Calculated properties

Compound	Symmetry	System	Method	Remark	Result
clean Mo(110) surface	-	MoCl5 adsorbed on a full inhibitor layer of methanesulfonic acid (bound by MeSO3H → CH3SO3* + ½ H2; 5.9 per nm²), 1.54 nm² cell	r2SCAN+rVV10	the adsorbed precursor is ionized, so this holds only at about one per cell	shortest distance from the molecule's Cl to an inhibitor's H 2.53 Å; height of the precursor's Mo above the undisturbed layer's top heavy atom 3.3 Å; net Bader charge of the adsorbed molecule -0.78 e
a 4-layer stack of InSe in AbbA BccB CbbC AccA stacking	-	sites lettered from the bottom, anions in capitals	HSE06 on r2SCAN+rVV10 geometries	not checked against measurements	valence band maximum relative to the vacuum above (at 0.11 of the way from Γ to K) -5.943 eV; share of the valence band maximum on layer 1 from the bottom 15 %; share of the valence band maximum on layer 2 from the bottom 35 %; share of the valence band maximum on layer 3 from the bottom 35 %; share of the valence band maximum on layer 4 from the bottom 15 %; conduction band minimum relative to the vacuum above (at Γ) -4.425 eV
gaseous TiI4⁻	-	doublet, anion of: titanium tetraiodide	ωB97X-D3(BJ)	-	zero-point energy 0.079 eV; lowest harmonic wavenumber 27 cm-1; highest harmonic wavenumber 313 cm-1
O vacancy near the amorphous Al₂O₃/amorphous InGaZn₄O₇ interface	-	2.1 Å into the amorphous Al2O3 from interface 2, at a site bonded to 3 Al	TASK	one site in one model; shallow levels aren't counted; a nearby site is lower; a lower state of another sort isn't counted; a lower structure may be missing	stable charge across the gap of amorphous InGaZn4O7 2 e
the gas-phase dissociative ionization e⁻ + GaH(OMe) → Ga(OMe)⁺ + H + 2 e⁻	-	-	CCSD(T)//ωB97X-D3(BJ)	not checked against measurements	thermochemical threshold energy at 0 K 10.15 eV
surface reaction BHN(C(CH₃)(NCH(CH₃)₂))(CH(CH₃)₂)(ads) → BN(C(CH₃)(NCH(CH₃)₂))(CH(CH₃)₂)(ads) + H(ads) on Co(0001)	-	-	RPBE//rev-vdW-DF2	not checked against measurements	reaction energy (each species adsorbed separately) -0.35 eV
Cu	Fm3̄m	unsupported 0.72-nm-thick nanosheet with (100) faces, made, 4 atomic layers, with 7.8 F atoms/nm² adsorbed in an ordered layer on the top face	PBEsol on rescaled r2SCAN geometries	not checked against measurements	adsorption energy per F atom (against ½ F2, negative if bound, without zero-point energy) -2.98 eV
wurtzite ZnO	P63mc	Ni on Zn's site, charge +1, 3 unpaired electrons, no free-carrier scattering, 1e20 defects/cm³, averaged over directions	PBEsol (partly with r2SCAN force constants) + T-matrix and Boltzmann transport	the same calculation in r2SCAN missed its lab check on dopants that give free carriers; the defect's scattering is probably a little low; leaves out scattering by the defect's spin or reorientation	lattice thermal conductivity at 300 K (free paths limited by boundaries to 20 nm) 9.78 W/(m K); lattice thermal conductivity at 300 K (free paths limited by boundaries to 100 nm) 19.2 W/(m K); lattice thermal conductivity at 300 K (free paths limited by boundaries to 1000 nm) 32.0 W/(m K)
chlorine at the coincidence-lattice interface between Cu(111) and the N-terminated (0001̄) face of wurtzite-structure AlN	-	most stable interstitial site, one solute atom per 0.72 nm², matched at 13:9 surface cells, rotated by 13.9°, AlN strained by -2.2% and -2.2%	DFT (r2SCAN)	not checked against measurements; an idealized interface, with no sites tried inside the AlN	segregation energy from a substitutional site in bulk Cu (negative if bound) -1.19 eV
a-InGaZnO₄ (cooling rate 270 K/ps)	-	In atom (bonded to 6 O at 2.11 to 2.27 Å), defect-free, quenched sample 1	DFT (r2SCAN)	such values missed their lab check, which had only other elements; a learned potential made the glass	quadrupole coupling C_Q of ¹¹⁵In 270 MHz; field-gradient asymmetry η 0.40
addition channel of the gas-phase WOCl₄ + H₂ reaction leading to WH(OH)Cl₄	-	-	ωB97X-D3(BJ)	-	H-H distance (broken bond, in the product) 3.58 Å; H-H Mayer bond order (broken bond, in the product) 0.00; W-H distance (new bond in the product) 1.66 Å; W-H Mayer bond order (new bond in the product) 0.90; H-O distance (new bond in the product) 0.98 Å; H-O Mayer bond order (new bond in the product) 0.91
an N vacancy near the interface of Si3N4 on Si(001)	-	0.3 Å into the amorphous Si3N4 from interface 1, at a site bonded to 3 Si, Fermi level at the VBM of Si, against N2 molecules	HISS	one site in one model; the defect moves or rebonds away from this site; not checked against measurements	formation energy (charge -1) 4.15 eV
amorphous Si3N4 with 4.3 NH2 and 4.3 NH per nm²	-	H2O adsorbed on a full inhibitor layer of trichloro(propyl)silane (bound by Si(nPr)Cl3 + H* → SiC3H7Cl2* + HCl; 2.6 per nm²), 1.16 nm² cell, gas at 10 Pa	transition-state theory on optB88-vdW//r2SCAN+rVV10	r2SCAN+rVV10 missed its lab check on layers' densities and losses; one patch of a glass that a learned potential made; the slab has a lower form	log10 of the equilibrium fractional coverage by the intact molecule, ignoring reactions (250 °C) -7.9
the gas-phase dissociative electron attachment e⁻ + SiCl3(NEt2) → SiCl2(NEt2)⁻ + Cl	-	-	r2SCAN-D4//ωB97X-D3(BJ)	not checked against measurements	thermochemical threshold energy at 0 K 2.54 eV
atomic O adsorbed on TiN(111), with a full layer of O in the places of the next N	-	coverage 1.08 per nm²	r2SCAN+rVV10	an idealized termination; a bond of the surface opens	shortest bond from adsorbate O to surface Ti 1.60 Å
SiMe3(OMe) adsorbed on bare Ru(0001)	-	coverage 0.99 per nm², intact	r2SCAN+rVV10	-	net Bader charge on the adsorbate -0.02 e; work function change on adsorption -1.42 eV